DFT results

According to HISS, the (110) surface of Ti5Ru4Zn (P4/mmm) (8.6 Å film) has a calculated band gap of 0.00 eV.
According to DFT (LDA), Cl substituting for S (site 3 of 4) in Sn5S8Se2 (P-3m1) (1 in 24) (remark: doubtful: it includes the strain energy of another functional's geometry) has a substitution energy of -0.34 eV.
At the DFT-r2SCAN level, Au₂SrSiTe₃Se (P1, no. 1) (remark: doubtful: two programs disagree under PBEsol) shows a transverse speed of sound in a polycrystal of 1.186 km/s and an elastic Debye temperature of 125.4 K.
According to DFT (LDA), Zr₆BiSb (zirconium bismuth antimonide) (Pm3̄, no. 200) has a density of states within about 0.4 eV of the Fermi level of 1.340 states/eV per atom.
At the r2SCAN+rVV10 level, a (110) slab of Pd-Ag compound Pd₅Ag₂ (C2/c, no. 15) (9.0 Å thick) shows a calculated band gap of 0.00 eV.
According to DFT-r2SCAN, a neutral vacancy on the Sb sublattice (site 1 of 2) in Al₈PAs₅Sb₂ (Cm, no. 8) (48-atom supercell, referenced to the pure elements) has a formation energy of 2.92 eV.
According to DFT-r2SCAN, Sn₂Si₇C (R3m, no. 160) has a density of states within about 0.2 eV of the Fermi level of 0.097 states/eV per atom.
At the DFT-HSE06 level, a neutral vacancy on the Co sublattice (next to 6 Co, 2 Ru and 4 Ta) in Ta-Ru-Co compound Ta₂Ru₃Co₃ (P4mm, no. 99) (32-atom supercell, referenced to the pure elements) (remark: doubtful: it includes the strain energy of another functional's geometry) shows a formation energy of 1.96 eV.
According to r2SCAN+rVV10, a (100) slab of HfCoSi (hafnium cobalt silicide) (I4/mmm, no. 139) (5.5 Å thick) has a surface energy of 2.88 J/m².
According to DFT-HSE06, a (112̄0) slab of Ag-Cu compound AgCu₂ (P3̄m1, no. 164) (5.4 Å thick) has a calculated band gap of 0.00 eV.
According to TASK, NiSe₂ (nickel selenide) (P3̄m1, no. 164) has a density of states within about 0.2 eV of the Fermi level of 0.418 states/eV per atom and a mean Fermi velocity of 5.077 10⁵ m/s.
According to r2SCAN+SOC, the La-Ni-In compound La₃NiIn₅ (P31m, no. 157) has a density of states within about 0.4 eV of the Fermi level of 0.500 states/eV per atom.